transition-state theory on CCSD(T)//PBE0-D3(BJ) predicts that the gas-phase reaction SiH2Me2 + H2O → SiHMe2(OH) + H2 (remark: not checked against measurements; the barrier from the reactants' complex may be much higher) has a log10 of the rate per molecule in s⁻¹ at a co-reactant partial pressure of 100 Pa and 200 °C of -14.6, a log10 of the rate per molecule in s⁻¹ at a co-reactant partial pressure of 100 Pa and 300 °C of -11.6 and a log10 of the rate per molecule in s⁻¹ at a co-reactant partial pressure of 100 Pa and 400 °C of -9.4. transition-state theory on rev-vdW-DF2//r2SCAN+rVV10 predicts that the reaction O-H* + MoO2Cl2 → O-MoO2Cl* + HCl at a full inhibitor layer of iodoethane (bound by EtI + H* → C2H5* + HI; 4.5 per nm²), less one molecule per cell, on amorphous Al2O3 with 7.2 OH per nm² (1.11 nm² cell, gas at 10 Pa) (remark: not checked against measurements; one patch of a glass that a learned potential made; the slab has a lower form; with estimated vibrations) has a common logarithm of the net per-site reaction rate in s⁻¹ at 250 °C, competition from other reactions ignored of 1.4, a common logarithm of the net per-site reaction rate in s⁻¹ at 400 °C, competition from other reactions ignored of 0.9 and a common logarithm of the net per-site reaction rate in s⁻¹ at 550 °C, competition from other reactions ignored of 0.6. DFT-r2SCAN predicts that H migration by the interstitial mechanism in HfZrO4 [Pc] (an ordered alloy, path: the lowest for long-range travel within one plane, charge +1) (remark: a rival form or path lies close; not checked against measurements) has an Em(ΔV/V0 = -1.5%, hydrostatic strain) of 0.851 eV, an Em(ΔV/V0 = +1.5%, hydrostatic strain) of 0.826 eV, a diffusion barrier at -2% equibiaxial strain in the (001) plane of 0.913 eV, a diffusion barrier at +2% equibiaxial strain in the (001) plane of 0.732 eV, a diffusion barrier under uniaxial [100] loading, strain -1% of 0.859 eV and a diffusion barrier under uniaxial [100] loading, strain +1% of 0.817 eV. ωB97M-V/SMD//B3LYP-D4 with no outer waters gives the aqueous conversion of [CeF3(H2O)3] (distorted octahedral, doublet) to [CeF3(H2O)4] (pentagonal bipyramidal, doublet) (balanced by liquid water) (remark: not checked against measurements) a standard Gibbs free energy change at 25 °C of 4.1 kJ/mol. PBE0-D3(BJ)//ωB97X-D3(BJ) gives the gas-phase dissociative ionization e⁻ + InH(OMe)2 → InH(OMe)⁺ + OCH3 + 2 e⁻ (remark: not checked against measurements) a thermodynamic threshold (T = 0 K) of 9.89 eV. transition-state theory on rev-vdW-DF2//r2SCAN+rVV10 (no better than guessing on published processes) predicts that the initial uptake of bis(ethylcyclopentadienyl)ruthenium after the inhibitor 3-hexyne (100 Pa; a layer with a one-molecule gap in each cell wherever it stays) on bare (100)-oriented TiN relative to amorphous Si3N4 with surface group densities of 4.3 nm⁻² for NH2 and 4.3 nm⁻² for NH (10 Pa precursor partial pressure) (remark: this method missed its lab check on sticking probabilities; first steps on ideal surfaces, not a film's selectivity; one patch of a glass that a learned potential made; the slab has a lower form; this approach missed its lab check on selectivity; uptake on Si3N4 is rough; uptake on TiN(100) is rough) has a base-10 logarithm of the TiN(100)-to-Si3N4 uptake rate ratio at 350 °C of 5.8. B2GP-PLYP-D3(BJ)//ωB97X-D3(BJ) gives gaseous ReOBr (name: bromooxorhenium) a quintet–triplet electronic energy gap (EQ − ET) of 0.41 eV. rev-vdW-DF2 gives the reaction Mo(CH2CHCH2)Cp(CO)* → Mo(CH2CHCH2)(Cp)* + CO* on Mo(111) a Mo–C distance in the transition state, breaking bond of 2.41 Å, an imaginary frequency of the transition state (magnitude, rigid slab) of 109 cm^-1, a Q_ads^TS (Bader, net) of -1.89 e and a change in forward activation energy on including zero-point energy of -0.01 eV. r2SCAN with HSE06 band edges gives substitutional phosphorus on the tellurium site (P_{Te}) in α-TeO2 [P4_12_12] (remark: a charge may not be stable; the host's gap may be too narrow; the carriers probably lie mostly on the host's atoms; this method missed its lab check) a (+1/0) charge transition level above the VBM of 2.29 eV, a (+1/0) charge transition level below the CBM of 1.88 eV, a (0/-1) charge transition level above the VBM of 2.46 eV and a (0/-1) charge transition level below the CBM of 1.70 eV. LAK on r2SCAN geometries predicts that an O atom (neighbours Zn at 1.97 Å (which has 4 O), In at 2.02 Å (4 O), In at 2.23 Å (6 O), In at 2.48 Å (6 O); 2.42 Å from the defect) at an O vacancy (charge +1; the missing O was bonded to 2 In and 2 Zn; nearest metals Zn at 1.8 Å, Zn at 1.9 Å, In at 2.0 Å, In at 2.4 Å and Ga at 3.7 Å) in amorphous oxide with a metal composition of In:Ga:Zn = 2:1:1 (remark: not checked against measurements; a learned potential made the glass; it may ionize in a larger cell; this form is never the stable one in HSE06) has a ¹⁷O Fermi contact term of -50.4 MHz, a ¹⁷O hyperfine principal value (smallest in magnitude) of -41.7 MHz, a ¹⁷O HFC tensor principal value of intermediate magnitude of -42.4 MHz and a largest-magnitude principal value of the ¹⁷O hyperfine tensor of -67.2 MHz. PBEsol on rescaled r2SCAN geometries gives a free-standing 1.24 nm thick (111) film of Cu [Fm-3m] (thickness of 6 atomic planes) (remark: this method missed its lab check on elements' work functions) a Φ of 4.93 eV. HSE06 on r2SCAN geometries gives an In atom (with a share of the trapped electrons; neighbours O at 2.18, 2.21, 2.24 and 2.30 Å; nearest metal Zn at 2.70 Å; 3.6 Å from the defect) at interstitial H (charge -1; as a hydroxyl; nearest metals Zn at 2.3 Å, Zn at 2.4 Å, Zn at 2.5 Å, Zn at 2.7 Å and Zn at 2.9 Å) in a-InZnO (In:Zn = 1:3) (remark: such values missed their lab check, which had only other elements; a learned potential made the glass; it may ionize in a larger cell; metals trap two of the electrons, and in HSE06 such forms are almost never as stable as charge +1; includes a lasting rearrangement of the glass) a ¹¹⁵In C_Q of -126 MHz and an asymmetry ηQ of the quadrupole coupling tensor of 0.87. r2SCAN+rVV10 gives wurtzite Al0.67Sc0.33N with 12.5% B on the cation sublattice (zero stress, single Al26Sc16B6N48 SQS, homogeneous polarization switching via the nonpolar h-BN-like phase) a V/N_cation at the transition state of 21.43 Å3, a lattice parameter ratio c/a of the transition-state structure of 1.290 and a calculated bandgap energy (at the transition state) of 1.80 eV. r2SCAN+rVV10 predicts that a surface O atom (bonded to Si, and to Si of the adsorbate; 0.1 Å above the adsorbate-free surface's top heavy atom) beside the adsorbed product of the step O-SiMe2(NMe2)* → O-SiHMe2* + MeN=CH2 (earlier: SiMe2(NMe2)2 binds at O-H and loses NMe2 as HNMe2) on low-cristobalite SiO2 (101) facet terminated by single silanols at 4.9/nm² (θ = 0.61 nm⁻²) (remark: the product may have lower forms) has a d_O-Si of 1.60 Å and an oxygen–silicon bond distance to the adsorbate of 1.64 Å. rev-vdW-DF2 gives SiBr3I adsorbed on Si-terminated t-MoSi2(112) (remark: this method missed its lab check on binding energies; an adsorbate has partly split) a Gibbs free energy change on adsorption (harmonic) at 200 °C and 10 Pa of 0.19 eV, a Gibbs free energy change on adsorption (harmonic) at 300 °C and 10 Pa of 0.44 eV and a Gibbs free energy change on adsorption (harmonic) at 400 °C and 10 Pa of 0.68 eV. HSE06 on r2SCAN geometries gives an O atom (bonded to 2 In and 2 Ga; 3.73 Å from the defect) at interstitial H (charge +1; as a hydroxyl; nearest metals In at 2.6 Å, In at 2.7 Å, In at 2.7 Å, In at 3.0 Å and Ga at 3.0 Å) in a-InGaO (In:Ga = 1:1) (remark: such values missed their lab check; a learned potential made the glass; includes a lasting rearrangement of the glass) a nuclear quadrupole coupling constant C_Q of ¹⁷O of 2.73 MHz. r2SCAN+rVV10 gives one He atom in amorphous-phase ZrO2 (transition state at a single cell's bottleneck: centre to nearest atom of the empty glass 0.52 Å, ring composition 4 Zr and 4 O, shortest guest–glass separation He···O 2.23 Å) (remark: a learned potential made the glass; bonds of the glass change) a maximum guest harmonic frequency in the frozen-host approximation of 560 cm^-1 and a 2nd largest harmonic wavenumber of the guest species with the host immobilized of 430 cm^-1. transition-state theory on rev-vdW-DF2//r2SCAN+rVV10 gives tetrakis(dimethylamido)zirconium adsorbed on a full inhibitor layer of aniline (bound by aniline → C6H6N* + ½ H2; 2.0 per nm²), less one molecule per cell, on bare W(110) slab (1.48 nm² of surface per supercell) (remark: not checked against measurements; with estimated vibrations) an activation energy of non-dissociative desorption at 250 °C (Arrhenius) of 2.28 eV, a decadic logarithm of the molecular desorption rate constant in s⁻¹ at 150 °C of -3.1, a decadic logarithm of the molecular desorption rate constant in s⁻¹ at 250 °C of 2.1 and a decadic logarithm of the molecular desorption rate constant in s⁻¹ at 350 °C of 5.6. transition-state theory on optB88-vdW//r2SCAN+rVV10 gives the reaction C4H9S* → C4H9* + S* at a full inhibitor layer of butanethiol (bound by BuSH → C4H9S* + ½ H2; 6.1 per nm²) on bare Co(0001) (1.47 nm² cell) (remark: r2SCAN+rVV10 missed its lab check on layers' densities and losses; other bonds change too) an Arrhenius activation energy of the forward reaction at 250 °C of 0.87 eV, a log10 of the first-order rate constant of the forward reaction in s⁻¹ at 250 °C of 4.8 and a log₁₀ of the forward reaction rate per surface site (s⁻¹) at 250 °C, back reaction ignored of 4.8. a collision-limit estimate on r2SCAN-D4//PBE0-D3(BJ) predicts that the gas-phase reaction MgClI → MgCl + I (remark: not checked against measurements) has an upper limit of log10 k∞ (k∞ in s⁻¹) at 200 °C of -19.3, an upper limit of log10 k∞ (k∞ in s⁻¹) at 300 °C of -13.1 and an upper limit of log10 k∞ (k∞ in s⁻¹) at 400 °C of -8.8. RPBE//rev-vdW-DF2 predicts that the reaction Pt(MeCp)(CH3)* → Pt(CH3)* + (MeCp)* on Pt(111) (remark: this method puts whole depositions too far uphill) has a ΔE of reaction with adsorbates at infinite separation of -0.19 eV. B3LYP-D4/C-PCM predicts that the aqueous cleavage of the Si-Si bond of SiH2(OH)-SiH2PH2 (a cluster model of phosphorus-doped silicon) by F⁻ (3 additional explicit water molecules, 1 M etchant, associative mechanism) (remark: this method missed its lab check) has a Gibbs energy change at 25 °C on going from the structure at the foot of the ωB97M-V barrier to the one at its top of 73.4 kJ/mol. harmonic transition-state theory on r2SCAN+rVV10//rev-vdW-DF2 predicts that dissociation of adsorbed CH3C(CH)O into CH2C(CH)O* and H* on Si-terminated NiSi2(111) (remark: the same calculation in rev-vdW-DF2 missed its lab check on barriers) has a 200 °C forward rate constant, log10(k/s⁻¹) of 2.2, a 300 °C forward rate constant, log10(k/s⁻¹) of 3.9, a 400 °C forward rate constant, log10(k/s⁻¹) of 5.1 and a log10 of the reverse rate constant in s⁻¹ at 300 °C, per site at unit coverages of 8.0. r2SCAN on r2SCAN+rVV10 geometries predicts that one Ar atom in hydrogenated amorphous silicon carbonitride (SiCN:H) with 21% H (modelled as Si46N32C26H28) (at one cell's lowest site, centred 2.22 Å from the nearest atom of the undisturbed glass, closest contact Ar to H 2.26 Å) (remark: not checked against measurements; the glass is a bond-switching model) has a solution energy (relative to the free gas, negative if bound) of 0.37 eV.